First-principles data

bare a-HfO2, reaction Ru(tmm)(CO)3 → Ru(tmm)(CO)2* + CO (Ru(tmm)(CO)3 = tricarbonyl(trimethylenemethane)ruthenium) at a full inhibitor layer of (dimethylamino)trimethylsilane (bound by SiMe3(NMe2) → SiC3H9* + C2H6N*; 0.8 per nm²), surface cell area 1.19 nm²
functional: optB88-vdW//r2SCAN+rVV10
remark: not checked against measurements; one patch of a glass that a learned potential made
energy of the transition state with respect to the separated reactants: 0.48 eV
E_a from the adsorbed state: 1.67 eV
shift of the transition-state energy by the inhibitor, inhibited less uninhibited surface, each at its best site: 0.35 eV
E(adsorbed products) − E(separated reactants): 0.08 eV
overall energy change of reaction from isolated reactants to isolated products: 0.42 eV

bare (110) face of molybdenum, reaction C3H9Si* → CH3* + C2H6Si* at a full inhibitor layer of (diethylamino)trimethylsilane (bound by SiMe3(NEt2) → C4H10N* + SiC3H9*; 1.3 per nm²), surface cell area 1.54 nm²
functional: transition-state theory on r2SCAN+rVV10
remark: this method missed its lab check on layers' densities and losses; with estimated vibrations
Arrhenius activation energy for the forward reaction (250 °C): 0.45 eV
common logarithm of the preexponential factor (in s⁻¹) of the forward rate constant at 250 °C: 13.1
decadic logarithm of the rate constant for the forward step in s⁻¹ at 250 °C: 8.7
log10 of the forward rate per site in s⁻¹ at 250 °C, ignoring the reverse reaction: 8.7

hydrogen-passivated Si0.5Ge0.5(100)-(2×1) surface with a single H on every dimer atom, reaction Si-H* + HfCp(NMe2)3 → Si-NMe2* + HfH(C5H5)(NMe2)2 (HfCp(NMe2)3 = (cyclopentadienyl)tris(dimethylamido)hafnium), surface cell area 1.22 nm², p = 10 Pa
functional: transition-state theory on ωB97M-V//r2SCAN+rVV10
remark: r2SCAN+rVV10 missed its lab check on sticking probabilities; one random arrangement of the alloy; with estimated vibrations
log10 of net reaction events per site per second at 150 °C, disregarding competing reactions: -5.5
log10 of net reaction events per site per second at 250 °C, disregarding competing reactions: -5.0
log10 of net reaction events per site per second at 350 °C, disregarding competing reactions: -4.6
log10 of net reaction events per site per second at 450 °C, disregarding competing reactions: -4.2

bare (110) face of tungsten, MoF6 adsorbed on a full inhibitor layer of butanal (bound by butanal → C4H7O* + ½ H2; 4.0 per nm²), surface cell area 1.48 nm², p = 10 Pa
functional: transition-state theory on rev-vdW-DF2//r2SCAN+rVV10
remark: not checked against measurements; the adsorbed precursor is ionized, so this holds only at about one per cell; with estimated vibrations
log₁₀ of the equilibrium fractional surface coverage of the undissociated molecule at 400 °C, reactions excluded: -5.6

bare TiN(100) slab, RuO4 adsorbed on a full inhibitor layer of butyltrihydroxysilane (bound by Si(nBu)(OH)3 → SiC4H11O3* + ½ H2; 5.6 per nm²), surface cell area 1.78 nm²
functional: optB88-vdW//r2SCAN+rVV10
remark: not checked against measurements
molecular E_ads, negative for exothermic adsorption: -0.63 eV

bare TaN(100), cubic phase, distorted, reaction Ru(dmbd)(CO)3 → RuC9H10O3* (in which its C bonds to the surface's N; Ru(dmbd)(CO)3 = tricarbonyl(2,3-dimethylbutadiene)ruthenium), surface cell area 1.54 nm²
functional: r2SCAN+rVV10
remark: not checked against measurements; a structure isn't fully relaxed; the ideal slab's distortion is peculiar to this cell
E(adsorbed products) − E(separated reactants): -2.93 eV

bare (111) face of copper, bis(ethylcyclopentadienyl)ruthenium adsorbed on a full inhibitor layer of butyltrihydroxysilane (bound by Si(nBu)(OH)3 → SiC4H11O3* + ½ H2; 5.4 per nm²), less one molecule per cell,, surface cell area 1.48 nm², p = 10 Pa
functional: transition-state theory on r2SCAN+rVV10
remark: not checked against measurements; the reference layer relaxed to a lower form; with estimated vibrations
log₁₀ of the equilibrium fractional surface coverage of the undissociated molecule at 250 °C, reactions excluded: -9.8

bare (0001) face of ruthenium, reaction C2H5S* → C2H5* + S* at a full inhibitor layer of diethyl sulfide (bound by Et2S → C2H5S* + C2H5*; 2.5 per nm²), surface cell area 1.57 nm²
functional: rev-vdW-DF2//r2SCAN+rVV10
remark: r2SCAN+rVV10 missed its lab check on layers' densities and losses; the products may lie far above their lowest places
reaction energy to the adsorbed products: -0.35 eV

dehydrated amorphous SiO2 with 1.4 free OH groups per nm² and strained, exposed Si atoms, reaction [C6H5N]H* + Hf(NMe2)4 → [C6H5N]Hf(NMe2)3* + HNMe2 (Hf(NMe2)4 = tetrakis(dimethylamido)hafnium) at a full inhibitor layer of aniline (bound by aniline → C6H6N* + H*; 1.4 per nm²), surface cell area 1.45 nm²
functional: ωB97M-V//r2SCAN+rVV10
remark: not checked against measurements; one patch of a glass that a learned potential made; the slab has a lower form
E(adsorbed products) − E(separated reactants): -1.65 eV
overall energy change of reaction from isolated reactants to isolated products: -0.71 eV

amorphous Si3N4 surface with 4.3 NH2 nm⁻² and 4.3 NH nm⁻², reaction [C2H3O2]* + MoCp2H2 → H* + [C2H3O2]MoH(C5H5)2 (MoCp2H2 = bis(cyclopentadienyl)dihydridomolybdenum) at a full inhibitor layer of acetic acid (bound by AcOH + NH2* → C2H3O2* + NH3; 4.3 per nm²), surface cell area 1.16 nm², p = 10 Pa
functional: transition-state theory on HSE06-D3(BJ)//r2SCAN+rVV10
remark: not checked against measurements; its edge-sharing tetrahedra may be unusually reactive; one patch of a glass that a learned potential made; the slab has a lower form; with estimated vibrations
log10 of net reaction events per site per second at 150 °C, disregarding competing reactions: -30.4
log10 of net reaction events per site per second at 250 °C, disregarding competing reactions: -24.9
log10 of net reaction events per site per second at 350 °C, disregarding competing reactions: -21.1

a-Al2O3 with an OH site density of 7.2 sites/nm², H2 adsorbed on a full inhibitor layer of trimethoxy(phenyl)silane (bound by SiPh(OMe)3 + H* → SiC8H11O2* + CH4O; 1.8 per nm²), surface cell area 1.11 nm²
functional: rev-vdW-DF2//r2SCAN+rVV10
remark: r2SCAN+rVV10 missed its lab check on layers' densities and losses; one patch of a glass that a learned potential made; the slab has a lower form
molecular E_ads, negative for exothermic adsorption: -0.08 eV

amorphous TiO2 slab with a surface OH density of 4.1 nm⁻² after a single ligand exchange between Mo(NMe2)4 and O-H* giving O-Mo(NMe2)3* and Me2NH, reaction Mo(NMe2)3* + H2 → MoH(NMe2)2* + HNMe2, surface cell area 1.46 nm²
functional: HSE06-D3(BJ)//r2SCAN+rVV10
remark: not checked against measurements; its electronic state is in doubt; one patch of a glass that a learned potential made; the precursor's own reaction is doubtful
overall energy change of reaction from isolated reactants to isolated products: 1.40 eV
reaction energy for desorption of the gaseous product: 1.61 eV